Calculated properties

| crystal | space group | system | measured | functional | remark | result |
|---|---|---|---|---|---|---|
| ordered W0.6Mo0.4 (100) surface | C2/m, monoclinic | 3.5 Å film | - | GGA-PBE | - | density of states within about 0.2 eV of the Fermi level 0.859 states/eV per atom |
| AlBSb2 | R3m, rhombohedral | - | - | GGA-PBE | - | lattice constant a 4.048 Å; lattice constant c 20.42 Å |
| β-GaSe | P63/mmc | sheet, 4 layers | GaSe (phase not stated): ionisation energy 5.4 eV | HSE06@PBE | - | ionization energy 5.60 eV |
| ordered W0.25Mo0.75S0.75Te1.25 | P1, triclinic | - | - | r2SCAN+rVV10 | - | lattice constant a 3.402 Å; lattice constant b 5.864 Å; lattice constant c 14.05 Å |
| ordered Ga0.5Al0.5 (010) surface | Cm, monoclinic | 7.4 Å film | - | GGA-PBEsol | - | surface energy 0.86 J/m2 |
| high-pressure rhombohedral ClKO3 (11-20) surface | - | 17.1 Å film | - | optB86b-vdW | - | electron affinity 1.54 eV |
| ordered Hf0.5Zr0.5O2 (001) surface | P21, monoclinic | 10.4 Å film | - | WC | doubtful: it includes the strain energy of another functional's geometry | surface energy 2.36 J/m2 |
| CoFePd | I4mm, tetragonal | - | - | GGA-PBEsol | - | density of states within about 0.2 eV of the Fermi level 0.850 states/eV per atom; mean Fermi velocity 2.959 10⁵ m/s; spin polarisation near the Fermi level -65.45 %; largest spin moment on one atom 2.843 μB |
| S2Se2TaW | P3m1, trigonal | Bi_{Se} defect (next to 3 W), 1 in 8 | - | GGA-PBE | doubtful | density of states within about 0.4 eV of the Fermi level 0.501 states/eV per atom |
| ordered Ga0.75Al0.25N | Cm, monoclinic | V_{Ga}⁰ defect (site 2 of 3), 32-atom cell | - | GGA-PBEsol | - | mean outward shift of the defect site's first shell of neighbours 0.186 Å; largest shift of a host atom 0.223 Å |
| Ge5HfN8 | I-4, tetragonal | V_{N}⁰ defect (next to 3 Ge), 28-atom cell, from the pure elements | - | r²SCAN | doubtful: it includes the strain energy of another functional's geometry | defect formation energy 2.70 eV |
| Pt2Si | P-62m | (10-10) surface, 16.9 Å film | - | PET-OMat-S (machine-learned potential) | - | surface energy 1.40 J/m2 |
| rock-salt CNb | Fm-3m, cubic | - | - | RPBE | - | density of states within about 0.2 eV of the Fermi level 0.372 states/eV per atom; mean Fermi velocity 8.006 10⁵ m/s |
| Mo4NbS12Zr | Cm, monoclinic | - | - | rev-vdW-DF2 | doubtful: it includes the strain energy of another functional's geometry | energy of formation -1.10 eV/atom |
| ordered Sc0.5Al0.25Ga0.25N | Cm, monoclinic | - | - | RPBE | doubtful: it includes the strain energy of another functional's geometry | energy of mixing from ScAlN2 and ScGaN2 in the C2/m structure 3.009 meV/atom |
| ordered TiPtGe0.5Si0.5 (11-20) surface | R3m, rhombohedral | 4.2 Å film | - | r²SCAN | - | ionization energy 4.23 eV |